Computed values

[optB88-vdW//rev-vdW-DF2] atomic O adsorbed on Ru(0001) precovered with 1.3 dmpd per nm², 1.59 nm² cell, dmpd: 2,4-dimethylpentadienyl (remark: the same calculation in rev-vdW-DF2 missed its lab check on clean surfaces; the clean surface's cell may differ in width): change in adsorption energy from the clean surface (positive if weaker) = 0.05 eV
[r²SCAN+rVV10//rev-vdW-DF2] Ta(CH3O)5 adsorbed on Al-terminated Al3Ta(110) with 17.2 × 10¹⁴ atoms/cm² of predeposited Al, surface cell area 1.86 nm² (remark: the same calculation in rev-vdW-DF2 missed its lab check on clean surfaces; an adsorbed state may be short-lived): change in adsorption energy from the clean surface (positive if weaker) = 1.36 eV
[optB88-vdW//rev-vdW-DF2] MoO2Br2 on CH3/Mo(110) at a precoverage of 7.1 CH3/nm², surface cell area 1.12 nm² (remark: the same calculation in rev-vdW-DF2 missed its lab check on clean surfaces; it may split as it lands): change in adsorption energy from the clean surface (positive if weaker) = 2.33 eV
[r²SCAN+rVV10//rev-vdW-DF2] SiH4 adsorbed on Si-terminated C54-TiSi2(111) precovered with 4.4 CH3CH(CH3)O per nm², 1.36 nm² cell (remark: the same calculation in rev-vdW-DF2 missed its lab check on clean surfaces; the surface itself rearranges; the layer rearranges into a lower form than its reference; an adsorbed state may be short-lived; it may split as it lands; a pose with a barely broken bond is lower; the search may have missed a lower arrangement of the layer): change in adsorption energy from the clean surface (positive if weaker) = 0.05 eV
[RPBE//rev-vdW-DF2] Al(CH3)3 on Al/Ni-terminated NiAl(110) with preadsorbed acac (1.2 nm⁻²), 1.64 nm² cell, acac: acetylacetonate (remark: the same calculation in rev-vdW-DF2 missed its lab check on clean surfaces; the clean surface's cell may differ in width): change in adsorption energy from the clean surface (positive if weaker) = 0.15 eV
[optB88-vdW//rev-vdW-DF2] Si2H6 on Ni/Si-terminated NiSi(111) with preadsorbed acac (1.9 nm⁻²), 1.54 nm² cell, acac: acetylacetonate (remark: the same calculation in rev-vdW-DF2 missed its lab check on clean surfaces; an adsorbed state may be short-lived; the clean surface's cell may differ in width; it binds differently on the clean surface): change in adsorption energy from the clean surface (positive if weaker) = -0.28 eV
[r²SCAN+rVV10//rev-vdW-DF2] CHOH adsorbed on Rh(211) precovered with 1.7 hfac per nm², 1.78 nm² cell, hfac: hexafluoroacetylacetonate (remark: the same calculation in rev-vdW-DF2 missed its lab check on clean surfaces; an adsorbed state may be short-lived; the search may have missed a lower arrangement of the layer; the slab's lower magnetic state isn't used; the clean surface's cell may differ in width): change in adsorption energy from the clean surface (positive if weaker) = 0.09 eV
[RPBE//rev-vdW-DF2] Co(acac)2 adsorbed on Al/Co-terminated CoAl(110) precovered with 4.4 C2H5 per nm², 1.6 nm² cell, acac: acetylacetonate (remark: the same calculation in rev-vdW-DF2 missed its lab check on clean surfaces; it binds differently on the clean surface): change in adsorption energy from the clean surface (positive if weaker) = -0.04 eV
[RPBE//rev-vdW-DF2] Si2H6 adsorbate on a tetragonal MoSi2(112) slab with Si termination and a pre-existing Mo adlayer of 19.4 atoms nm⁻², surface cell area 1.24 nm² (remark: the same calculation in rev-vdW-DF2 missed its lab check on clean surfaces; the surface itself rearranges; the layer rearranges into a lower form than its reference; an adsorbed state may be short-lived; it may split as it lands; it binds differently on the clean surface): change in adsorption energy from the clean surface (positive if weaker) = -2.91 eV
[r²SCAN+rVV10//rev-vdW-DF2] atomic H on acac-precovered Ir(111) (1.9 acac/nm²), 1.61 nm² cell, acac: acetylacetonate (remark: the same calculation in rev-vdW-DF2 missed its lab check on clean surfaces; the clean surface's cell may differ in width): change in adsorption energy from the clean surface (positive if weaker) = 0.04 eV
[optB88-vdW//rev-vdW-DF2] C2H5-precovered (4.1 nm⁻²), Al-terminated θ-CuAl2(001) with adsorbed Al(C2H5)3, surface cell area 1.46 nm² (remark: the same calculation in rev-vdW-DF2 missed its lab check on clean surfaces; the surface itself rearranges; it binds differently on the clean surface): change in adsorption energy from the clean surface (positive if weaker) = 0.43 eV
[RPBE//rev-vdW-DF2] SiCl2SiCl3 adsorbed on Si-terminated CoSi2(111) precovered with 2.0 Co(Cp) per nm², 1.49 nm² cell (remark: the same calculation in rev-vdW-DF2 missed its lab check on clean surfaces; the clean surface's cell may differ in width): change in adsorption energy from the clean surface (positive if weaker) = 0.43 eV